Calculated properties

With r2SCAN, we obtain for scheelite-type barium molybdate (remark: the highest polar mode's) a ν_TO(Γ) of 816 1/cm.
Calculations on gamma-copper iodide with r2SCAN+D3 yield a ν_TO(Γ) of 138 1/cm. Measurements on it find a zone-centre TO phonon of 16.5 meV.
Calculations on rocksalt calcium selenide with PBE0 yield a ν_TO(Γ) of 177 1/cm. Experiment gives it a zone-centre TO phonon of 168 cm⁻¹.
Calculations on rocksalt manganese(II) oxide [No. 225] with vdW-DF2 yield a ν_TO(Γ) of 148 1/cm. In experiments on MnO (Fm-3m), the zone-centre TO phonon is 262 cm⁻¹ (rocksalt, 298 K, IR reflectance).
With HSE06, we obtain for AlN [F-43m] a ν_TO(Γ) of 665 1/cm. Experimentally, it has a zone-centre TO phonon of 655 cm⁻¹ (zincblende).
With BLYP, we obtain for tetragonal potassium hydrogen difluoride (remark: the highest polar mode's) a ν_TO(Γ) of 1348 1/cm.
Calculations on α-cesium chloride [No. 221] with r2SCAN+D4 yield a ν_TO(Γ) of 98.2 1/cm. As measured, CsCl (Pm-3m) has a zone-centre TO phonon of 101 cm⁻¹ (single crystal, 298 K).
With r2SCAN+D3, we obtain for ZnTe (zinc telluride) a ν_TO(Γ) of 182 1/cm. Experimentally, ZnTe (F-43m) has a zone-centre TO phonon of 177 cm⁻¹ (zincblende, bulk sample).
With r2SCAN, we obtain for ZrSnS3 [Pnma] (remark: the highest polar mode's) a ν_TO(Γ) of 332 1/cm.
With PBE+D3, we obtain for rocksalt niobium monocarbide a ν_TO(Γ) of 542 1/cm. Experimentally, it has a zone-centre TO phonon of 17 THz (zone-centre optical mode, TO and LO not distinguished).
With r2SCAN, harmonic, we obtain for TiN (titanium nitride) a ν_TO(Γ) of 522 1/cm.
Calculations on zincblende manganese(II) sulfide with r2SCANh yield a ν_TO(Γ) of 283 1/cm.
With optB88-vdW, we obtain for γ-CuBr [F-43m] a ν_TO(Γ) of 126 1/cm. In experiments on it, the zone-centre TO phonon is 135 cm⁻¹ (zincblende, 40 K).
With B3LYP, we obtain for ilmenite-type cobalt(II) titanate (remark: the highest polar mode's) a ν_TO(Γ) of 683 1/cm.
With rev-vdW-DF2, we obtain for InTe (indium monotelluride) [No. 225] a ν_TO(Γ) of 85.0 1/cm.
Calculations on rocksalt sodium fluoride [No. 225] with r2SCAN+rVV10 yield a ν_TO(Γ) of 272 1/cm. Measurements on it find a zone-centre TO phonon of 238.9 cm⁻¹.